First-principles data

tetragonal Ag2CuPTe4 in #82, N in an interstitial position by a hydrogen-like model (on r2SCAN+rVV10's band mass) (remark: a hydrogen-like estimate) => acceptor energy level EA measured from the top of the valence band 0.02 eV, deepest defect level measured from the nearest band edge 0.02 eV
pyrochlore Y2Ge2O7 in Fd-3m, Mg on Y's site by r2SCAN, against HSE06's band edges => acceptor energy level EA measured from the top of the valence band 1.22 eV, deepest defect level measured from the nearest band edge 1.22 eV
tetragonal Zn2GeSiP4 in #82, substitutional Cr on the Si site by r2SCAN, against HSE06's band edges => acceptor energy level EA measured from the top of the valence band 1.23 eV, deepest defect level measured from the nearest band edge 0.65 eV
SiSeS in P21/c, Ti on Si's site by r2SCAN+rVV10, against HSE06's band edges => acceptor energy level EA measured from the top of the valence band 2.66 eV, deepest defect level measured from the nearest band edge 1.03 eV
black ZnP2, substitutional B on the P site by r2SCAN, against HSE06's band edges => acceptor energy level EA measured from the top of the valence band 0.91 eV, deepest defect level measured from the nearest band edge 0.54 eV
MgC20N2F28 in P-1, Na on Mg's site by r2SCAN+rVV10, against HSE06's band edges => acceptor energy level EA measured from the top of the valence band 1.76 eV, deepest defect level measured from the nearest band edge 1.76 eV, defect luminescence band maximum 2.94 eV, classical carrier capture barrier ΔEb 6.02 eV
orthorhombic Ti7Sn3O20 in #65, substitutional Mn on the Ti site by r2SCAN, against HSE06's band edges => acceptor energy level EA measured from the top of the valence band 2.11 eV, deepest defect level measured from the nearest band edge 1.19 eV
Ga2SiS in I-42d, Mn on Ga's site by r2SCAN, against HSE06's band edges => acceptor energy level EA measured from the top of the valence band 1.07 eV, deepest defect level measured from the nearest band edge 1.04 eV
GeAs4Se7 in P-3m1, Fe on As's site by r2SCAN+rVV10, against HSE06's band edges => acceptor energy level EA measured from the top of the valence band 0.36 eV, deepest defect level measured from the nearest band edge 0.36 eV
cubic Mg3CdS4 in #215, substitutional Li on the Mg site by r2SCAN, against HSE06's band edges => acceptor energy level EA measured from the top of the valence band 1.11 eV, deepest defect level measured from the nearest band edge 1.11 eV, defect luminescence band maximum 1.79 eV, classical carrier capture barrier ΔEb 0.93 eV
monoclinic N2SeS2O2 in #15, substitutional As on the S site by r2SCAN+rVV10, against HSE06's band edges => acceptor energy level EA measured from the top of the valence band 1.15 eV, deepest defect level measured from the nearest band edge 1.15 eV
zincblende InP, substitutional C on the P site by a hydrogen-like model (on r2SCAN+rVV10's band mass) (remark: a hydrogen-like estimate) => acceptor energy level EA measured from the top of the valence band 0.04 eV, deepest defect level measured from the nearest band edge 0.04 eV
Ge4SeS3 in P-1, Li on Ge's site by a hydrogen-like model (on r2SCAN+rVV10's band mass) (remark: a hydrogen-like estimate) => acceptor energy level EA measured from the top of the valence band 0.04 eV, deepest defect level measured from the nearest band edge 0.04 eV
orthorhombic HgZn3Te4 in #31, substitutional As on the Te site by a hydrogen-like model (on r2SCAN+rVV10's band mass) (remark: a hydrogen-like estimate) => acceptor energy level EA measured from the top of the valence band 0.05 eV, deepest defect level measured from the nearest band edge 0.05 eV
Cd2Ge2AsP3 in C2, Ge on As's site by r2SCAN, against HSE06's band edges => acceptor energy level EA measured from the top of the valence band 0.48 eV, deepest defect level measured from the nearest band edge 0.48 eV
Mg2TeSe in R3m, Au on Mg's site by r2SCAN+rVV10, against HSE06's band edges => acceptor energy level EA measured from the top of the valence band 1.36 eV, deepest defect level measured from the nearest band edge 1.27 eV
monoclinic HgCd2S3 in #9, substitutional Ag on the Cd site by r2SCAN+rVV10, against HSE06's band edges => acceptor energy level EA measured from the top of the valence band 0.60 eV, deepest defect level measured from the nearest band edge 0.60 eV, defect luminescence band maximum 0.73 eV, classical carrier capture barrier ΔEb 0.73 eV
tetragonal SmBi2O4Br in #123, substitutional Sr on the Sm site by r2SCAN, against HSE06's band edges (remark: 4f levels left out) => acceptor energy level EA measured from the top of the valence band 0.32 eV, deepest defect level measured from the nearest band edge 0.32 eV
rhombohedral Sb2Se2S in #166, Sb antisite on the Se site by a hydrogen-like model (on r2SCAN+rVV10's band mass) (remark: a hydrogen-like estimate) => acceptor energy level EA measured from the top of the valence band 0.00 eV, deepest defect level measured from the nearest band edge 0.00 eV
tetragonal Mg2Cd3TeS4 in #119, substitutional Li on the Cd site by r2SCAN+rVV10, against HSE06's band edges => acceptor energy level EA measured from the top of the valence band 0.68 eV, deepest defect level measured from the nearest band edge 0.68 eV
SiO2 in Ibam, Bi on Si's site by r2SCAN, against HSE06's band edges => acceptor energy level EA measured from the top of the valence band 3.49 eV, deepest defect level measured from the nearest band edge 3.49 eV
trigonal GeSiO4 in #152, substitutional Al on the Ge site by r2SCAN, against HSE06's band edges => acceptor energy level EA measured from the top of the valence band 2.43 eV, deepest defect level measured from the nearest band edge 2.43 eV
orthorhombic Sr5Sb2O2 in #46, substitutional As on the O site by r2SCAN+rVV10, against HSE06's band edges => acceptor energy level EA measured from the top of the valence band 0.57 eV, deepest defect level measured from the nearest band edge 0.57 eV
hexagonal Ba3Te2O9 in #194, substitutional vanadium on the Te site by r2SCAN, against HSE06's band edges => acceptor energy level EA measured from the top of the valence band 1.53 eV, deepest defect level measured from the nearest band edge 1.53 eV, defect luminescence band maximum 1.58 eV, classical carrier capture barrier ΔEb 0.45 eV
trigonal Ge2As2Se5 in #164, O in an interstitial position by r2SCAN+rVV10, against HSE06's band edges => acceptor energy level EA measured from the top of the valence band 0.09 eV, deepest defect level measured from the nearest band edge 0.09 eV
monoclinic YAl7N8 in #8, substitutional Sr on the Y site by r2SCAN, against HSE06's band edges => acceptor energy level EA measured from the top of the valence band 1.67 eV, deepest defect level measured from the nearest band edge 1.67 eV, defect luminescence band maximum 2.12 eV, classical carrier capture barrier ΔEb 1.53 eV
monoclinic MgZn2Se3 in #9, substitutional Na on the Mg site by r2SCAN, against HSE06's band edges => acceptor energy level EA measured from the top of the valence band 0.60 eV, deepest defect level measured from the nearest band edge 0.60 eV
Mg2HgSe3 in Cc, Sb on Se's site by r2SCAN+rVV10, against HSE06's band edges => acceptor energy level EA measured from the top of the valence band 1.28 eV, deepest defect level measured from the nearest band edge 0.92 eV, defect luminescence band maximum 0.51 eV, classical carrier capture barrier ΔEb 0.16 eV
cubic In7AlAs8 in #216, substitutional Zn on the Al site by a hydrogen-like model (on r2SCAN+rVV10's band mass) (remark: a hydrogen-like estimate) => acceptor energy level EA measured from the top of the valence band 0.04 eV, deepest defect level measured from the nearest band edge 0.04 eV
Fe3Al2Si3 in P-1, interstitial N by a hydrogen-like model (on r2SCAN's band mass) (remark: a hydrogen-like estimate) => acceptor energy level EA measured from the top of the valence band 0.00 eV, deepest defect level measured from the nearest band edge 0.00 eV
monoclinic Cu2SiS3, substitutional As on the S site by r2SCAN, against HSE06's band edges => acceptor energy level EA measured from the top of the valence band 1.23 eV, deepest defect level measured from the nearest band edge 1.22 eV, defect luminescence band maximum 1.11 eV, classical carrier capture barrier ΔEb 2.53 eV
Ge3Si13 in P1, Ni on Ge's site by r2SCAN, against HSE06's band edges => acceptor energy level EA measured from the top of the valence band 0.64 eV, deepest defect level measured from the nearest band edge 0.46 eV